Calculated properties

Task: estimate the r²SCAN result for the (101) face of YMn₂O₅ (Pbam, No. 55).
Answer: specific surface energy 1.55 J/m²

Q: What does r²SCAN give for a triclinic bismuth tantalate(0 0 1) slab?
A: The specific surface energy is 0.74 J/m².

Q: What does r²SCAN give for a Ni<sub>3</sub>In<sub>6</sub>Pb(0 1 1) slab (Pmmn) (NSP calculation)?
A: The specific surface energy is 0.67 J/m².

Q: What does r²SCAN give for an IrSi<sub>64</sub>(10-10) slab (R-3m)?
A: The specific surface energy is 1.46 J/m².

Task: estimate the r²SCAN result for a Pd<sub>8</sub>Al(3 0 1) slab (I4/mmm).
Answer: specific surface energy 1.52 J/m²

Q: What does r²SCAN give for a Mg<sub>2</sub>OS(0 0 1) slab (Pmmn)?
A: The specific surface energy is 0.66 J/m².

Task: estimate the r²SCAN result for an In<sub>2</sub>TeS<sub>4</sub>(1 0 0) slab (I4/m).
Answer: specific surface energy 0.24 J/m²

Task: estimate the r²SCAN result for a ZnIn<sub>2</sub>SnN<sub>4</sub>(1 1 0) slab (Pmn2<sub>1</sub>).
Answer: specific surface energy 1.37 J/m²